Formula; Space group; System; Method; m_Ni at the TS [μ_B]; Transition-state relaxation volume [Å³]; Minimum Ni-Al distance at the transition state [Å]; Minimum Ni-V distance at the transition state [Å]
AlV2C; P63/mmc; nickel hopping between interstitial positions; r2SCAN; 0; 11.7; 2.10; 2.36